Computed values

LDA predicts that NbSi2C3 (space group P3m1) (at 3 GPa) has a density of states within about 0.4 eV of the Fermi energy of 0.237 states/eV per atom.
BLYP predicts that Ti₇W₆O₃₀ (space group P3) has a density of states within about 0.4 eV of the Fermi energy of 0.252 states/eV per atom.